First-principles data

triclinic Cr₁₀BaS₁₆ (P1̄, no. 2) by r²SCAN -> average atomic basin volume of barium from Bader analysis 28.6 Å^3, average atomic basin volume of chromium from Bader analysis 9.5 Å^3, average atomic basin volume of sulfur from Bader analysis 23.8 Å^3
rhombohedral Y₈Ge₃PS₄ (R3̄m, no. 166) by r²SCAN -> average atomic basin volume of yttrium from Bader analysis 15.6 Å^3, average atomic basin volume of germanium from Bader analysis 33.1 Å^3, average atomic basin volume of phosphorus from Bader analysis 31.1 Å^3, average atomic basin volume of sulfur from Bader analysis 29.2 Å^3
Y4Fe3B6 (C2/m) by r²SCAN -> average atomic basin volume of yttrium from Bader analysis 16.9 Å^3, average atomic basin volume of iron from Bader analysis 19.9 Å^3, average atomic basin volume of boron from Bader analysis 9.0 Å^3
monoclinic Ga₅Pt₂Y₄ (P2/m, no. 10) by r²SCAN -> average atomic basin volume of yttrium from Bader analysis 15.8 Å^3, average atomic basin volume of platinum from Bader analysis 25.4 Å^3, average atomic basin volume of gallium from Bader analysis 24.1 Å^3
Pd4CuAl3 (P4/mmm) by r²SCAN -> average atomic basin volume of palladium from Bader analysis 20.2 Å^3, average atomic basin volume of copper from Bader analysis 11.5 Å^3, average atomic basin volume of aluminum from Bader analysis 6.3 Å^3
monoclinic ordered Sc₃As₀.₅P₁.₅ (P2₁/m, no. 11) by r²SCAN -> average atomic basin volume of scandium from Bader analysis 13.0 Å^3, average atomic basin volume of arsenic from Bader analysis 32.8 Å^3, average atomic basin volume of phosphorus from Bader analysis 30.1 Å^3
trigonal Zn₈Mg₃Ca (P3m1, no. 156) by r²SCAN -> average atomic basin volume of calcium from Bader analysis 13.3 Å^3, average atomic basin volume of magnesium from Bader analysis 7.1 Å^3, average atomic basin volume of zinc from Bader analysis 21.0 Å^3
tetragonal Sc₄AsSe₄ (I4/m, no. 87) by r²SCAN -> average atomic basin volume of scandium from Bader analysis 11.1 Å^3, average atomic basin volume of arsenic from Bader analysis 33.9 Å^3, average atomic basin volume of selenium from Bader analysis 31.0 Å^3
monoclinic Fr₆Cl₅ (C2/m, no. 12) by r²SCAN+rVV10 -> average atomic basin volume of francium from Bader analysis 50.8 Å^3, average atomic basin volume of chlorine from Bader analysis 40.3 Å^3
Nb6ZnSn (Cmmm) by r²SCAN -> average atomic basin volume of niobium from Bader analysis 17.3 Å^3, average atomic basin volume of zinc from Bader analysis 16.3 Å^3, average atomic basin volume of tin from Bader analysis 22.4 Å^3
tetragonal Ni₂Mn₃ (P4/mmm, no. 123) by r²SCAN -> average atomic basin volume of manganese from Bader analysis 12.3 Å^3, average atomic basin volume of nickel from Bader analysis 13.8 Å^3
rhombohedral Bi₂Ge₃Te₆ (R3m, no. 160) by r²SCAN+rVV10 -> average atomic basin volume of bismuth from Bader analysis 26.9 Å^3, average atomic basin volume of germanium from Bader analysis 21.8 Å^3, average atomic basin volume of tellurium from Bader analysis 36.1 Å^3
HoZnIn (P63/mmc) by r²SCAN -> average atomic basin volume of holmium from Bader analysis 18.2 Å^3, average atomic basin volume of zinc from Bader analysis 20.2 Å^3, average atomic basin volume of indium from Bader analysis 27.9 Å^3
rhombohedral Ca₅Ba₂ (R3̄m, no. 166) by r²SCAN -> average atomic basin volume of barium from Bader analysis 44.2 Å^3, average atomic basin volume of calcium from Bader analysis 49.4 Å^3
orthorhombic ZnCaBr₄ (Cmcm, no. 63) by r²SCAN+rVV10 -> average atomic basin volume of calcium from Bader analysis 13.8 Å^3, average atomic basin volume of zinc from Bader analysis 14.1 Å^3, average atomic basin volume of bromine from Bader analysis 38.6 Å^3
monoclinic C₁₇H₁₁ClO₂ (P2₁, no. 4) by r²SCAN+rVV10 -> average atomic basin volume of carbon from Bader analysis 10.7 Å^3, average atomic basin volume of hydrogen from Bader analysis 6.3 Å^3, average atomic basin volume of oxygen from Bader analysis 16.0 Å^3, average atomic basin volume of chlorine from Bader analysis 29.5 Å^3
orthorhombic OsCs₂Br₂F₄ (Fmmm, no. 69) by r²SCAN+rVV10 -> average atomic basin volume of cesium from Bader analysis 35.4 Å^3, average atomic basin volume of osmium from Bader analysis 12.9 Å^3, average atomic basin volume of bromine from Bader analysis 33.6 Å^3, average atomic basin volume of fluorine from Bader analysis 15.6 Å^3
orthorhombic CsPrS₂O₈ (Pnna, no. 52) by r²SCAN -> average atomic basin volume of cesium from Bader analysis 34.6 Å^3, average atomic basin volume of praseodymium from Bader analysis 16.9 Å^3, average atomic basin volume of sulfur from Bader analysis 3.4 Å^3, average atomic basin volume of oxygen from Bader analysis 15.6 Å^3
rhombohedral GaPd₄Sc₂Y (R3̄m, no. 166) by r²SCAN -> average atomic basin volume of yttrium from Bader analysis 15.3 Å^3, average atomic basin volume of scandium from Bader analysis 10.8 Å^3, average atomic basin volume of palladium from Bader analysis 23.3 Å^3, average atomic basin volume of gallium from Bader analysis 14.5 Å^3
tetragonal GaTiY₂N (P4/mmm, no. 123) by r²SCAN -> average atomic basin volume of yttrium from Bader analysis 16.1 Å^3, average atomic basin volume of titanium from Bader analysis 15.7 Å^3, average atomic basin volume of gallium from Bader analysis 33.0 Å^3, average atomic basin volume of nitrogen from Bader analysis 14.3 Å^3
SrPd2GeSi (I4mm) by r²SCAN -> average atomic basin volume of strontium from Bader analysis 17.7 Å^3, average atomic basin volume of palladium from Bader analysis 20.5 Å^3, average atomic basin volume of germanium from Bader analysis 19.9 Å^3, average atomic basin volume of silicon from Bader analysis 17.1 Å^3
triclinic C₁₇H₂₃Cl₂N₃O₂Zn (P1, no. 1) by r²SCAN+rVV10 -> average atomic basin volume of nitrogen from Bader analysis 13.0 Å^3, average atomic basin volume of hydrogen from Bader analysis 6.5 Å^3, average atomic basin volume of zinc from Bader analysis 11.1 Å^3, average atomic basin volume of carbon from Bader analysis 8.6 Å^3, average atomic basin volume of oxygen from Bader analysis 15.1 Å^3, average atomic basin volume of chlorine from Bader analysis 33.1 Å^3
Ta6MoIr (I4/mmm) by r²SCAN -> average atomic basin volume of tantalum from Bader analysis 16.3 Å^3, average atomic basin volume of molybdenum from Bader analysis 17.2 Å^3, average atomic basin volume of iridium from Bader analysis 22.0 Å^3
BaPdNpS3 (P21/m) by r²SCAN -> average atomic basin volume of barium from Bader analysis 26.9 Å^3, average atomic basin volume of palladium from Bader analysis 18.5 Å^3, average atomic basin volume of neptunium from Bader analysis 19.8 Å^3, average atomic basin volume of sulfur from Bader analysis 28.7 Å^3
monoclinic Co₂Dy₃Ge₄ (C2/m, no. 12) by r²SCAN -> average atomic basin volume of dysprosium from Bader analysis 16.7 Å^3, average atomic basin volume of cobalt from Bader analysis 14.6 Å^3, average atomic basin volume of germanium from Bader analysis 22.1 Å^3
Y5Fe2Ag (I4/mcm) by r²SCAN -> average atomic basin volume of yttrium from Bader analysis 20.4 Å^3, average atomic basin volume of iron from Bader analysis 29.5 Å^3, average atomic basin volume of silver from Bader analysis 41.1 Å^3
orthorhombic Cr₄Hf₂Ge₅ (Ibam, no. 72) by r²SCAN -> average atomic basin volume of hafnium from Bader analysis 14.5 Å^3, average atomic basin volume of chromium from Bader analysis 11.9 Å^3, average atomic basin volume of germanium from Bader analysis 19.3 Å^3
orthorhombic Ru₂ScB₃ (Cmcm, no. 63) by r²SCAN -> average atomic basin volume of scandium from Bader analysis 9.5 Å^3, average atomic basin volume of ruthenium from Bader analysis 14.9 Å^3, average atomic basin volume of boron from Bader analysis 8.0 Å^3
monoclinic GaCa₂Ge₃ (Cm, no. 8) by r²SCAN -> average atomic basin volume of calcium from Bader analysis 14.4 Å^3, average atomic basin volume of gallium from Bader analysis 22.1 Å^3, average atomic basin volume of germanium from Bader analysis 26.5 Å^3
tetragonal Rh₂Ti₃ (P4/mmm, no. 123) by r²SCAN -> average atomic basin volume of titanium from Bader analysis 11.7 Å^3, average atomic basin volume of rhodium from Bader analysis 20.3 Å^3
Ca2YWO6 (C2/m) by r²SCAN+U -> average atomic basin volume of calcium from Bader analysis 12.4 Å^3, average atomic basin volume of yttrium from Bader analysis 12.1 Å^3, average atomic basin volume of tungsten from Bader analysis 9.6 Å^3, average atomic basin volume of oxygen from Bader analysis 14.3 Å^3
trigonal Nb₂UCsO₈ (P3̄m1, no. 164) by r²SCAN+U -> average atomic basin volume of cesium from Bader analysis 37.5 Å^3, average atomic basin volume of uranium from Bader analysis 15.7 Å^3, average atomic basin volume of niobium from Bader analysis 12.4 Å^3, average atomic basin volume of oxygen from Bader analysis 20.0 Å^3